Computed values

With the study of a defect (r2SCAN, against HSE06's band edges), we obtain for a Cl$_\text{i}$ center in enargite-type copper selenophosphate a defect's formation energy in mid-gap, under the growth that favours it of 2.31 eV and an interstitial's formation energy in mid-gap, from its element of 1.11 eV. Calculations on Zn$_4$BeS$_5$ (I$\bar{4}$m2, No. 119) with HSE06 yield a theoretical least direct gap of 3.80 eV. With r2SCAN, we obtain for PtBiSb(211) surface (P2$_1$3, No. 198) a surface energy of 0.90 J/m2. Calculations on Ir$_3$Sn$_7$(211) surface (Im$\bar{3}$m, No. 229) with r2SCAN yield a work function of 4.29 eV. Calculations on Ba$_2$Nb$_5$O$_9$(001) surface (P4/mmm, No. 123) with r2SCAN yield a surface energy of 1.11 J/m2. With r2SCAN, we obtain for MnPt5In (P4/mmm) a shear modulus of 69 GPa and a Young's modulus of 183 GPa. With r2SCAN+U, we obtain for Rb6Co2O7 (P21/c) a density of 4.05 g/cm³ and an energy above competing phases of -21 meV/atom. With r2SCAN, we obtain for Hf$_3$ZrN$_4$(10$\bar{1}$3) surface (P6$_3$/mmc, No. 194) a surface energy of 2.12 J/m2. With r2SCAN, we obtain for MgZnTi$_2$O$_6$ (R3, No. 146) a bulk modulus of 186 GPa. Calculations on CsAg$_3$Se$_2$ (C2/m, No. 12) with HSE06 yield a magnetic moment of 0.00 μB/atom. With r2SCAN, we obtain for Zr$_2$Zn$_2$In(041) surface (Cmmm, No. 65) a work function of 4.06 eV. With r2SCAN+rVV10, we obtain for Cu$_2$GaTe$_3$ (Cc, No. 9) a volume of 26.1 Å³/atom.